According to MS-B86bl, palladium monoselenide (space group No. 131) has a density of states within about 0.4 eV of the Fermi level of 0.449 states/eV per atom. At the r2SCAN level, Al3 Au2 Y3 (space group No. 189) shows a density of states within about 0.4 eV of the Fermi level of 0.567 states/eV per atom. According to MS0, the v_Al^{0} defect (next to 6 Al and 6 Hf) in Al2 C2 Hf3 V1 (space group No. 156) (32-atom cell) has a density of states within about 0.4 eV of the Fermi level of 0.423 states/eV per atom, a spin polarisation near the Fermi level of 8.23 % and a largest spin moment on one atom of 0.888 μB. At the r2SCAN+rVV10 level, the Cr_Pt defect in Pt1 Se2 Te2 Zr1 (space group No. 164) (1 in 4) shows a density of states within about 0.4 eV of the Fermi level of 0.291 states/eV per atom, a spin polarisation near the Fermi level of 7.29 %, a net spin moment of the cell of 2.699 μB and a largest spin moment on one atom of 3.073 μB. According to HSE06, a neutral H interstitial in MgHf4N5 (space group I4/m) (30-atom cell) has a density of states within about 0.4 eV of the Fermi level of 0.160 states/eV per atom. At the HISS level, Al4 As5 Sc2 Se1 (space group No. 5) shows a density of states within about 0.4 eV of the Fermi level of 0.119 states/eV per atom and an energy of mixing from Sc6As5Se and Al6As5Se in the C2/m structure of 70.19 meV/atom. According to PBEsol, C1 N1 Ti1 W1 (space group No. 143) has a density of states within about 0.4 eV of the Fermi level of 0.346 states/eV per atom. At the r2SCAN level, the Cd_Ag defect (site 3 of 3) in Ag2 Cu1 (space group No. 12) (1 in 24) shows a density of states within about 0.4 eV of the Fermi level of 0.272 states/eV per atom. According to HSEsol, a neutral Mg-on-Sn antisite in Mg3Zn2Sn (space group P4/mmm) (54-atom cell) has a density of states within about 0.4 eV of the Fermi level of 0.310 states/eV per atom. At the r2SCAN+D3(BJ) level, the V_Ge^{0} defect in Ge1 Rh1 Y1 (space group No. 62) (24-atom cell) shows a density of states within about 0.4 eV of the Fermi level of 0.531 states/eV per atom. At the BEEF-vdW level, the Sc_Sn^{0} defect in As1 Sc2 Sn1 (space group No. 166) (28-atom cell) shows a density of states within about 0.4 eV of the Fermi level of 0.631 states/eV per atom. According to HSEsol, the V_Mg^{0} defect in Ba1 Cu1 Mg1 (space group No. 129) (24-atom cell) has a density of states within about 0.4 eV of the Fermi level of 0.615 states/eV per atom.